* TbZnSn (P63/mmc): r²SCAN volume 23.1 Å³/atom
* AgMgInSe3 (No. 8): derived from AMSET without the carriers' screening of phonons (r²SCAN's bands fitted to HSE06's, with spin-orbit coupling), and from the phonons' Boltzmann equation (r²SCAN+rVV10) peak figure of merit with electrons at 600 K for the lattice scaled from 300 K 0.39
* Hf2CuGe2(301) slab (No. 127): r²SCAN surface energy 1.51 J/m2
* ZnAlAsSe (No. 160): r²SCAN density 4.49 g/cm³, energy above competing phases 1 meV/atom, cohesive energy 3.35 eV/atom
* TlPt2Se3 (No. 164): r²SCAN formation energy -0.52 eV/atom
* LiMnN2 (I-42d): r²SCAN density 3.50 g/cm³, energy above competing phases 141 meV/atom, cohesive energy 4.00 eV/atom, states at Fermi level 0.17 per eV per atom
* Cd3ZnS4 (P-43m): r²SCAN volume 23.8 Å³/atom
* wurtzite-derived Mg2SbN3 (Cmc21), temperature: 300: Boltzmann equation in the hybrid HSE06 mean lattice thermal conductivity at 300 K by the Boltzmann equation in HSE06 41.70 W/(m K), lattice thermal conductivity in its worst direction at 300 K by the Boltzmann equation in HSE06 38.06 W/(m K), ratio of the best direction's lattice thermal conductivity to the worst's at 300 K by the Boltzmann equation in HSE06 1.27, mean width of the phonons, as a share of their frequency, at 300 K by the Boltzmann equation in HSE06 0.49 %, share of the lattice thermal conductivity that is tunnelling between modes at 300 K by the Boltzmann equation in HSE06 0.38 %
* Mg2ZnS3 (No. 36): r²SCAN calculated least direct gap 3.70 eV
* Pb4La2O7 (P-1): HSE calculated band gap 3.41 eV
* V2Mn3Ga (No. 65): r²SCAN volume 13.7 Å³/atom
* Cu2ZnSiTe3S (No. 1): HSE calculated least direct gap 1.67 eV
* Sc2InS (No. 166): r²SCAN+rVV10 ratio of the second-greatest to the greatest of the three principal plasma energies 1, share of sunlight that a flat surface absorbs 46 %, transmittance of daylight through a film 10 nm thick 28 %, plasmonic quality −ε1/ε2 at 633 nm 0.08, reflectance at 633 nm 58 %, contrast of the reflectance between polarisations at 633 nm 5 points
* MoB3 (R-3m): r²SCAN resistivity at 300 K of a square wire 8 nm wide in r2SCAN, with any correction for spin-orbit coupling 54.5 μΩ cm, Drude lifetime of the electrons at 300 K in r2SCAN, with any correction for spin-orbit coupling 27.4 fs, phonon-limited resistivity at 77 K by Ziman's formula in r2SCAN, with any correction for spin-orbit coupling 0.97 μΩ cm, plasma energy in r2SCAN, with any correction for spin-orbit coupling 3.00 eV, rise of the phonon-limited resistivity with temperature at 300 K in r2SCAN, with any correction for spin-orbit coupling 0.539 % per K, ratio of the highest to the lowest resistivity by direction in r2SCAN, with any correction for spin-orbit coupling 1.04
* In2SnTe (No. 122): HSE calculated least direct gap 0.34 eV
* chalcopyrite AgAlSe2 (I-42d): an optimally tuned hybrid (PBE-based) tuned share of exact exchange at short range 35.4 %, spread of the Wannier function that it's tuned on 2.34 Å²